formula & symmetry & system & theory & calculated HOMO-LUMO energy gap ΔE$_{HL}$ [eV] \\
\hline
Si & C2/m, #12 & Ga substitutional (site 2 of 4), dopant: Ga, 12.5% & DFT-r2SCAN & 0.000 \\
Hg4ZnTe5 & Cm & - & DFT-r2SCAN & 0.000 \\
MnNaSb & P4/nmm, #129 & neutral Mn vacancy, periodic cell with 24 atoms & DFT-PBEsol & 0.000 \\
Ge$_{6}$Si & C2/m, #12 & Ge-site Bi (site 4 of 6), 1 in every 36 substituted & DFT (LDA) & 0.000 \\